| formula | space group | method | result |
|---|---|---|---|
| CoCu₂Al₂ | I4/mmm | EAM (force field) | bulk modulus B 94 GPa |
| Cr₄ZrSe₈ | P3̄m1 | OFR2 | average DOS within approximately ±0.4 eV of the Fermi level 0.356 states/eV per atom; spin polarization P close to the Fermi level 57.33 %; highest spin moment of any atom 2.885 Bohr magnetons |
| GaBiSe₂ | R3̄m | GAM | formation enthalpy -0.29 eV atom⁻¹ |
| Mg₃Ga₃Si₂SbO₁₄ | P321 | r2SCAN meta-GGA | calculated minimum direct band gap 3.867 eV |